TaAg2Pt2 (Cm) was studied in r2SCAN-L, where its ΔEf equals -0.2 eV per atom.

Within DFT (LDA), bismuth substituting for tellurium (Bi_Te) (next to 1 V and 2 Zr) in rhombohedral Zr₃VTe₈ (#166) (sublattice concentration 1/16) is found to have a density of states N(E) averaged over approximately EF ± 0.4 eV of 0.568 states/eV per atom, an electron spin polarization in an energy window around EF of 30.08 %, a total magnetic moment per cell of 2.512 μB and a max. atomic spin moment ms of 1.759 μB.

The (110) surface of Li2UBr6 (C2/m) (11.4 Å film) was studied in r2SCAN+SOC, where its electron affinity equals 5.1 eV.

Within DFT-HSE06, an orthorhombic Ti₆VRh₅(010) slab (#65) (6.4 Å slab) is found to have a work function of 4.4 eV.